Calculated properties

Pt substituting for Ni (Pt_{Ni}) in Ni2Co3Fe3 (R-3m) (25% Pt-doped) was studied in GGA-PBEsol, where its density of states within about 0.4 eV of the Fermi level equals 1.247 states/eV per atom, its spin polarisation near the Fermi level equals -40.85 %, its net spin moment of the cell equals 27.1 μB and its largest spin moment on one atom equals 2.599 μB.
Within PET-OMat-S (machine-learned potential), In2AgNaTe4 (I-42m) is found to have a lowest optical phonon at the zone centre (negative if imaginary) of 30.48 cm⁻¹.
Within SOGGA, NiCo2Fe (R3m) is found to have a density of states within about 0.4 eV of the Fermi level of 1.126 states/eV per atom, a spin polarisation near the Fermi level of -47.13 % and a largest spin moment on one atom of 2.400 μB.
Sn substituting for Sb (Sn_{Sb}) (site 4 of 7) in AlGa5InSb7 (Cm) (1-in-21 replacement) was studied in DFT-LDA (remark: doubtful: it includes the strain energy of another functional's geometry), where its substitution energy equals 0.52 eV.
Within r²SCAN, BiLa4Mg4Sb3O2 (Amm2) is found to have a formation energy of -1.49 eV/atom.
the (110) AgPdZrMg surface (F-43m) (4.6 Å thin film) was studied in GGA-PBEsol, where its work function equals 4.10 eV.
Within GGA-PBEsol, CoCr2YC (P4/mmm) is found to have a density of states within about 0.4 eV of the Fermi level of 0.989 states/eV per atom, a spin polarisation near the Fermi level of -24.23 % and a largest spin moment on one atom of 1.272 μB.
Within GGA-PBEsol, the (010) PdPtSi2 surface (P2_1/m) (3.6 Å thin film) is found to have a density of states within about 0.2 eV of the Fermi level of 0.635 states/eV per atom.